DFT results

Q: What does DFT-r2SCAN give for BiIn$_2$Au$_4$Ba (R$\bar{3}$m, No. 166)?
A: The electronic density of states N(E$_F$) with SO coupling is 0.36 per eV per atom.

Q: What does r²SCAN+rVV10 shifted to the HSE06 gap give for PdS$_2$O$_8$ (C2/m, No. 12)?
A: The direct optical absorption onset E$_{onset}$ at 1 μm⁻¹ is 3.14 eV, the calculated offset of the absorption onset above the band gap is 0.32 eV, the direct optical absorption onset E$_{onset}$ at 10 μm⁻¹ is 3.21 eV, the linear absorption coefficient (direct transitions, 589 nm) is 0.00 per μm and the limiting efficiency of a 0.5-micrometre-thick solar cell based on the direct absorption spectrum is 2.8 %.